First-principles data

- C2Hf2NTa (P3m1): r2SCAN meta-GGA N(E) within ~0.2 eV of EF 0.249 states/eV per atom
- PTe2Ti2 (R-3m), 2D sheet, layer count 3: rev-vdW-DF2 N(E) within ~0.2 eV of EF 0.471 states/eV per atom